Computed values

Co1 Ir1 Mn2 Ni5 [Cm] by TM → magnetic moment 1.30 Bohr magnetons per atom
Al4 In1 P1 Sb4 [I-4] by PBEsol (remark: doubtful) → ⟨ε_∞⟩ 12.42, mean long-wavelength refractive index 3.525
rock-salt InN [Fm-3m], Cd substituting for In, 1 in 16 by PBEsol → energy of substitution 1.40 eV
Ba1 Ga4 O8 Sr1 [Imm2], Zn replacing Ga (ZnGa), 1 in 8 by r2SCAN0 → calculated gap between the highest occupied and lowest unoccupied levels 3.554 eV, total spin magnetic moment of the cell 1 Bohr magnetons, maximum local spin moment 0.734 Bohr magnetons
Ba2 S3 Se1 Ti1 (010) [Immm], 4.9 Å film by HISS → calculated direct band gap 2.639 eV
Br6 Cd1 Cs1 Sc1 [P312] by PBEsol → calculated width of the largest electronic gap close to E_F 2.913 eV, calculated gap between the highest occupied and lowest unoccupied levels 2.913 eV
Ba2 La1 O6 Ru1 [P-1] by HSE06 (remark: not the ground state) → calculated width of the largest electronic gap close to E_F 2.205 eV, calculated gap between the highest occupied and lowest unoccupied levels 2.205 eV
Ir1 Ru3 S8 [R-3] by r2SCAN → ΔE_f -0.65 eV atom⁻¹
Mg2 O4 V1 [Fd-3m], Au replacing vanadium (Au_V), 1 in 4 by HSE06 → maximum local spin moment 0.688 Bohr magnetons
Au2 Ba1 Ca2 [Cmc2_1] by PET-MAD-S 1.6 (machine-learned potential) → min. optical phonon freq. at Γ (imag. as negative) 34.74 1/cm
Cu1 Ni1 Sc1 [I4mm], Pd replacing Cu (PdCu), 1 in 9 by PET-OMat-S (machine-learned potential) → energy of substitution -0.71 eV
Ge2 Mg2 Rh3 [R-3m], neutral Ge on the Rh site (GeRh) (14-fold site), 28-atom cell by PBEsol+DMFT → largest local d moment surviving at long times in the paramagnet 0.043 Bohr magnetons, largest instantaneous d-electron local moment 1.145 Bohr magnetons
Al3 Ir2 Pd1 Zr3 (10-10) [P-62m], 18.5 Å film by HISS → electronic density of states near the Fermi level (within about 0.2 eV) 0.421 states/eV per atom
AuCu6Sn5 [P-6m2], Mn substituting for Cu (site 1 of 3), 1 in 18 by r2SCAN+rVV10 → energy of substitution 0.13 eV
Ga3 Nb1 Ti4 [I4/mmm], Ge replacing Ga (GeGa) (14-fold site), 1 in 12 by SCAN+rVV10 (remark: doubtful: it includes the strain energy of another functional's geometry) → energy of substitution 0.10 eV
As1 Na1 S2 (001) [C2/c], 5.5 Å film by vdW-DF2 → electron affinity 4.22 eV
Rh5Ni2 [I4/mmm], neutral Rh vacancy (site 3 of 3), 35-atom cell by PBEsol → electronic density of states near the Fermi level (within about 0.4 eV) 1.552 states/eV per atom, spin polarization around the Fermi energy -11.60 %, maximum local spin moment 0.519 Bohr magnetons
Ac1 Li3 P2 [P-3m1] by HSE06 → bulk modulus B_0 57 GPa
Ba8RhAu4 [R-3m], neutral Ba vacancy (3-fold site), 26-atom cell by rev-vdW-DF2 → electronic density of states near the Fermi level (within about 0.4 eV) 0.657 states/eV per atom
S1 Se1 Zr1 [P2/m], two-dimensional structure, 4 layers by r2SCAN+D3(BJ) → m_h* (harmonic average over directions) 0.222 m₀
Br3 In1 Sn1 (10-10) [R-3], 4.5 Å film by HSE06 → IP 6.23 eV
As4 Hf2 Ni3 Pd1 Zr1 [Cm] by r2SCAN+rVV10 → calculated E_g 0.46 eV
Cu1 Hf1 Pd1 Ti1 (110) [P4mm], 4.5 Å film by HSE06 (remark: doubtful: it includes the strain energy of another functional's geometry) → surface formation energy 1.76 J/m^2
Mg1 Pd4 Pt1 (100) [Cmmm], 7.8 Å film by HISS → workfunction 4.73 eV
stannite Cu2CdGeS4 (100), 13.6 Å film by SG4 (remark: doubtful: it includes the strain energy of another functional's geometry) → surface formation energy 0.77 J/m^2
Ag1 Zn2 Zr1 [P4/mmm], W replacing Zr (WZr), 1 in 8 by r2SCAN → electronic density of states near the Fermi level (within about 0.4 eV) 0.475 states/eV per atom
Al1 Fe2 (110) [I4_1/amd], 5.0 Å film by HISS → workfunction 3.96 eV
As1 In4 N2 P1 [P3m1] by SOGGA11 → electronic density of states near the Fermi level (within about 0.4 eV) 0.091 states/eV per atom
In4 P3 Sb1 [P1], Ge replacing Sb (GeSb), 1 in 4 by HSE06 → calculated gap between the highest occupied and lowest unoccupied levels 0.000 eV
Ge2 Nb1 Si2 Ti1 (100) [C2], 6.4 Å film by MACE-MPA-0 (machine-learned potential) → surface formation energy 1.66 J/m^2
Cu1 Rh2 Si1 [Fm-3m], Zn replacing Cu (ZnCu), 1 in 8 by r2SCAN-L (remark: doubtful: it includes the strain energy of another functional's geometry) → energy of substitution -0.64 eV
B2 PdCu, Ge replacing Pd (GePd), 1 in 16 by r2SCAN (remark: doubtful) → electronic density of states near the Fermi level (within about 0.4 eV) 0.545 states/eV per atom